Calculations on MgCd2S3 (P-3m1) with HSE06 hybrid DFT yield a volume of 19 Å³ per atom.